Simulation summary

MnPt2Co3 (space group C2/m), +1.5% uniaxial strain along [010], other dimensions held | HISS | density of states within about 0.2 eV of the Fermi energy 0.205 states/eV per atom | degree of spin polarisation around EF -13.08 % | highest spin moment of any atom 4.176 μ_B
Cu2Sb-type manganese aluminum germanide (space group P4/nmm), [100] axis strained uniaxially by +0.5% | rev-vdW-DF2+SOC | density of states within about 0.2 eV of the Fermi energy 0.566 states/eV per atom | highest spin moment of any atom 1.743 μ_B | maximum on-site orbital magnetic moment (absolute value) 0.021 μ_B [measured: unstrained MnAlGe (Cu2Sb type, P4/nmm): ordered moment 1.7 μB (for Mn, M(I) site)]
SnAlRu3Y (space group P-6m2) | vdW-DF-C09 (remark: doubtful) | density of states within about 0.2 eV of the Fermi energy 1.248 states/eV per atom
Zr2B3 (space group Cmcm) | r2SCAN+SOC | density of states within about 0.2 eV of the Fermi energy 0.356 states/eV per atom
MnTe (manganese telluride) (space group F-43m), +1.5% equibiaxial strain in (111), other strain components zero | PBEsol+SOC | density of states within about 0.2 eV of the Fermi energy 0.576 states/eV per atom | highest spin moment of any atom 4.294 μ_B | maximum on-site orbital magnetic moment (absolute value) 0.028 μ_B [measured: unstrained MnTe (NiAs type, P63/mmc): ordered moment 5 μB (for Mn)]
PbCuAgY (space group F-43m) | LDA | density of states within about 0.2 eV of the Fermi energy 0.317 states/eV per atom | mean Fermi velocity ⟨vF⟩ 8.710 10⁵ m/s
InCoSc2 (space group P4/mmm) | MGGAC | density of states within about 0.2 eV of the Fermi energy 0.432 states/eV per atom | mean Fermi velocity ⟨vF⟩ 4.734 10⁵ m/s | degree of spin polarisation around EF -0.87 % | highest spin moment of any atom 1.471 μ_B
GaBiN (space group R-3m) | LDA | density of states within about 0.2 eV of the Fermi energy 0.213 states/eV per atom
Zr3SSe3Te2 (space group Cm) | r2SCAN+rVV10 | density of states within about 0.2 eV of the Fermi energy 0.102 states/eV per atom
AlTa2Zr3C2 (space group P3m1) | HSE06 | density of states within about 0.2 eV of the Fermi energy 0.511 states/eV per atom
Cu2AgTi (space group Pmm2), same cell size and shape as CoAgCu2 | LDA (remark: doubtful) | density of states within about 0.2 eV of the Fermi energy 0.373 states/eV per atom
Al3Ag (space group P63/mmc) | HSE06 | density of states within about 0.2 eV of the Fermi energy 0.389 states/eV per atom
InZn3Ca (space group I4mm), biaxially strained by +2% in the (100) plane | GGA-PBEsol | density of states within about 0.2 eV of the Fermi energy 0.441 states/eV per atom | energy difference ΔE with respect to the unstrained lattice 3.529 meV/atom | direction-averaged in-plane stress σip (positive for tension) 1.443 GPa
PbFeCa2O6 (space group I4/m) | GGA-PBEsol (remark: not the ground state) | density of states within about 0.2 eV of the Fermi energy 0.488 states/eV per atom | degree of spin polarisation around EF -57.46 % | highest spin moment of any atom 2.091 μ_B
GeTl2S4 (space group C2/m) | r²SCAN | density of states within about 0.2 eV of the Fermi energy 0.153 states/eV per atom
ZrScP2 (space group R-3m) | GGA-PBEsol | density of states within about 0.2 eV of the Fermi energy 0.382 states/eV per atom | mean Fermi velocity ⟨vF⟩ 6.208 10⁵ m/s | Hill shear modulus 75.74 GPa | Young's modulus (Voigt–Reuss–Hill average) 188.9 GPa | elastic stiffness coefficient c11 221.7 GPa | elastic stiffness coefficient c12 62.34 GPa
AlCuPt2 (space group P2/m), [001] axis strained uniaxially by +1% | AM05 | density of states within about 0.2 eV of the Fermi energy 0.488 states/eV per atom | mean Fermi velocity ⟨vF⟩ 5.096 10⁵ m/s
Al2NiRu (space group P4/mmm) | v2-sregTM | density of states within about 0.2 eV of the Fermi energy 0.224 states/eV per atom | mean Fermi velocity ⟨vF⟩ 6.324 10⁵ m/s
tetragonal chromium monoboride | GGA-PBEsol | density of states within about 0.2 eV of the Fermi energy 0.527 states/eV per atom
AlMoV2 (space group P42/mmc), [110] axis strained uniaxially by -1% | rSCAN | density of states within about 0.2 eV of the Fermi energy 1.341 states/eV per atom
Al3NiSc2 (space group R-3m) | PBEsol+SOC | density of states within about 0.2 eV of the Fermi energy 0.781 states/eV per atom
AuRhMg4 (space group Cmmm) | vdW-DF3-opt2 | density of states within about 0.2 eV of the Fermi energy 0.404 states/eV per atom
SnBa2Te5 (space group Cm) | r²SCAN | density of states within about 0.2 eV of the Fermi energy 0.066 states/eV per atom
Al7In2 (space group P-31m) | GGA-PBEsol | density of states within about 0.2 eV of the Fermi energy 0.385 states/eV per atom
Hg4Au (space group I4/m) | WC | density of states within about 0.2 eV of the Fermi energy 0.331 states/eV per atom
Zr3CdS (space group Cmcm) | r2SCAN+D3(BJ)-ATM | density of states within about 0.2 eV of the Fermi energy 0.831 states/eV per atom
Rh2RuAl4 (space group R3m), +2% biaxial strain in the (0001) plane | r2SCAN+rVV10 (remark: doubtful: the average over energy may be far from the value at the Fermi level itself, and can even change the other way) | density of states within about 0.2 eV of the Fermi energy 0.667 states/eV per atom
Ni2Pt2Fe3Mn3 (space group P4mm), external pressure of 1.5 GPa | GAM | density of states within about 0.2 eV of the Fermi energy 0.658 states/eV per atom | degree of spin polarisation around EF -38.57 % | highest spin moment of any atom 3.789 μ_B
AlMo2N (space group P63/mmc) | WC | density of states within about 0.2 eV of the Fermi energy 0.761 states/eV per atom
Sn4La3Ge2 (space group C2/m), same cell size and shape as La3Al4Ge2 | OFR2 | density of states within about 0.2 eV of the Fermi energy 0.606 states/eV per atom
Zn3Co2Mn (space group Cmmm) | MS0 | density of states within about 0.2 eV of the Fermi energy 0.487 states/eV per atom | degree of spin polarisation around EF -48.30 % | highest spin moment of any atom 3.467 μ_B
NiMnSeS3 (space group Cm) | LDA | density of states within about 0.2 eV of the Fermi energy 0.495 states/eV per atom | degree of spin polarisation around EF -22.96 % | highest spin moment of any atom 2.468 μ_B